First-principles data

Within DFT (PBEsol), monoclinic NaMg2AlSeS3 (space group Cm) is found to have a heat of formation of -1.25 eV atom⁻¹.

Within DFT (r2SCAN), MnVSn2Se8 (space group P-1) (remark: not the ground state; doubtful: it includes the strain energy of another functional's geometry) is found to have a heat of formation of -0.53 eV atom⁻¹.

Within SOGGA, trigonal Y3Zn2Ga (space group P-3m1) (remark: doubtful: it includes the strain energy of another functional's geometry) is found to have a heat of formation of -0.45 eV atom⁻¹.

monoclinic Ba2Zr3O8 (space group C2/m) was studied in MACE-MPA-0+D3(BJ) (machine-learned potential), where its heat of formation equals -3.41 eV atom⁻¹.

Within MS0, Mg4HfZr3Rh4Ga4 (space group P-43m) is found to have a heat of formation of -0.61 eV atom⁻¹.

Within PET-OMat-S (machine-learned potential), tetragonal RhPd8 (space group I4/mmm) is found to have a heat of formation of 0.02 eV atom⁻¹.

V6ZnHgN (space group I4/mmm) was studied in DFT (PBEsol), where its heat of formation equals -0.31 eV atom⁻¹.

A 2D sheet of monoclinic Hf2ZrTi2S10 (space group C2/m) (1L nanosheet) was studied in rev-vdW-DF2, where its heat of formation equals -1.53 eV atom⁻¹.

monoclinic Ta3NbPt4Si4 (space group Pm) was studied in PET-OMat-S (machine-learned potential), where its heat of formation equals -0.76 eV atom⁻¹.

Within rVV10, monoclinic Pt3SeS5 (space group Cm) is found to have a heat of formation of -0.45 eV atom⁻¹.

orthorhombic Ti3MoAl2 (space group Cmmm) was studied in PET-OMat-S (machine-learned potential), where its heat of formation equals -0.37 eV atom⁻¹.

orthorhombic MnFe3PdNi5 (space group Pmm2) was studied in DFT (LDA) (remark: doubtful: it includes the strain energy of another functional's geometry), where its heat of formation equals 0.04 eV atom⁻¹.

Within hybrid DFT (HSE06), monoclinic MgGaAs (space group C2) is found to have a heat of formation of -0.41 eV atom⁻¹.

monoclinic Ca4Ag2BiSbS8 (space group C2/m) was studied in DFT (LDA) (remark: doubtful: it includes the strain energy of another functional's geometry), where its heat of formation equals -1.22 eV atom⁻¹.

Within PET-OMat-S (machine-learned potential), orthorhombic CsRbTe3 (space group Cmc21) is found to have a heat of formation of -0.75 eV atom⁻¹.

Within DFT (PBEsol), Ge2Sb3O10 (space group C2/m) is found to have a heat of formation of -1.42 eV atom⁻¹.

Within r2SCAN+D3(BJ), Mo2S2SeTe (space group Pm) is found to have a heat of formation of -0.78 eV atom⁻¹.

tetragonal Mg2Zr2Zn (space group I4/mmm) was studied in r2SCAN+D3(BJ), where its heat of formation equals -0.12 eV atom⁻¹.

trigonal RbTlLiMnH6 (space group P3m1) was studied in rev-vdW-DF2, where its heat of formation equals -0.07 eV atom⁻¹.

Within DFT (r2SCAN), Ti3NbC2N2 (space group R3m) is found to have a heat of formation of -1.37 eV atom⁻¹.

Within hybrid DFT (HSE06), cubic PbF3 (space group Fm-3m) is found to have a heat of formation of -2.17 eV atom⁻¹.

orthorhombic Sr2LaF8 (space group Immm) was studied in PET-MAD-S 1.6 (machine-learned potential), where its heat of formation equals -3.96 eV atom⁻¹.

monoclinic Ni3In4 (space group C2/m) was studied in hybrid DFT (HSE06) (remark: doubtful: it includes the strain energy of another functional's geometry), where its heat of formation equals -0.16 eV atom⁻¹.

Within PBEsol+D3(BJ), Ba8SiGeBr8 (space group P-1) (remark: doubtful: it includes the strain energy of another functional's geometry) is found to have a heat of formation of -1.79 eV atom⁻¹.

Within SevenNet-0 (machine-learned potential), hexagonal MgLaCu2 (space group P63/mmc) (remark: doubtful: it relaxed to a cell whose proportions differ from the given one's by over 8%) is found to have a heat of formation of -0.20 eV atom⁻¹.

Within MACE-MPA-0 (machine-learned potential), orthorhombic Y3AuZn2AlGa2 (space group Amm2) is found to have a heat of formation of -0.60 eV atom⁻¹.

monoclinic Na4H4ClF7 (space group Cm) was studied in hybrid DFT (HSE06), where its heat of formation equals -2.18 eV atom⁻¹.

Within BEEF-vdW, a sheet of Hf2VS4Te2 (space group C2/m) (1 layer) (remark: doubtful: it includes the strain energy of another functional's geometry) is found to have a heat of formation of -1.04 eV atom⁻¹.

Within hybrid DFT (HSE06), In4PAsSb2 (space group Amm2) is found to have a heat of formation of -0.25 eV atom⁻¹.

rhombohedral Mn3Ga4 (space group R-3m) was studied in hybrid DFT (HSE06) (remark: doubtful: it includes the strain energy of another functional's geometry), where its heat of formation equals 0.12 eV atom⁻¹.

Within DFT (PBEsol), La4HfZrRu2As4O4 (space group I-42m) is found to have a heat of formation of -2.02 eV atom⁻¹.

orthorhombic Pb2Sn4CdHgTe8 (space group Fmmm) was studied in SG4, where its heat of formation equals -0.27 eV atom⁻¹.